Computed values

| Compound | System | Theory | Remark | Result |
|---|---|---|---|---|
| bare W(110) | reaction Mo(NMe2)4 → C8H23MoN4* + H* (by C-H scission; Mo(NMe2)4 = tetrakis(dimethylamido)molybdenum) at a full inhibitor layer of aniline (bound by aniline → C6H6N* + ½ H2; 2.7 per nm²), less one molecule per cell,, 1.48 nm² cell | r2SCAN+rVV10 | an unconfirmed saddle | C–H distance between the reacting atoms in the transition state 1.51 angstrom; H–W distance between the reacting atoms in the transition state 1.83 angstrom; C–W distance between the reacting atoms in the transition state 2.56 angstrom |
| bare Ru(0001) | reaction HfCp2Me2 → C12H15Hf* + H* (by C-H scission; HfCp2Me2 = bis(cyclopentadienyl)dimethylhafnium) at a full inhibitor layer of (dimethylamino)trimethylsilane (bound by SiMe3(NMe2) → SiC5H14N* + ½ H2; 1.9 per nm²), less one molecule per cell,, 1.57 nm² cell | r2SCAN+rVV10 | an unconfirmed saddle; the inhibitors move aside, over an unknown barrier | C–H distance between the reacting atoms in the transition state 1.41 angstrom; H–Ru distance between the reacting atoms in the transition state 1.69 angstrom; C–Ru distance between the reacting atoms in the transition state 2.09 angstrom |